At the rev-vdW-DF2 level, the H in-diffusion saddle point at the (100)-oriented Pd surface (H coverage 1.6 atoms/nm², between the most stable surface site and the most stable subsurface site up to 2.15 Å deep) shows a maximum relaxation distance of any host atom of 0.22 Å and an elastic strain energy stored in the host lattice of 0.21 eV.

According to rev-vdW-DF2, the N in-diffusion saddle point at the (110)-oriented Mo surface (the most weakly bound atom of an adsorbed layer of 5.3 N atoms/nm² (3 per cell), with the others left on the surface, between its most stable site up to 2.15 Å deep and that 2.15 to 4.3 Å deep) has a largest atomic displacement in the host lattice caused by all the cell's nitrogen atoms together of 0.42 Å and a substrate distortion energy E_dist per cell from all nitrogen atoms combined of 2.24 eV.

According to rev-vdW-DF2, an interstitial N atom beneath the Ru(0001) surface (weakest-bound of 3 N_ads per cell (5.2 nm⁻²) taken to its lowest-energy N_sub site ≤ 2.15 Å deep, the rest remaining N_ads) has a largest atomic displacement in the host lattice caused by all the cell's nitrogen atoms together of 0.76 Å and a substrate distortion energy E_dist per cell from all nitrogen atoms combined of 2.53 eV.

According to rev-vdW-DF2, an interstitial C atom beneath the W(110) surface (1.8 × 10¹⁴ C atoms/cm², most stable position in the 2.15–4.3 Å depth range) has a maximum relaxation distance of any host atom of 0.49 Å and an elastic strain energy stored in the host lattice of 1.84 eV.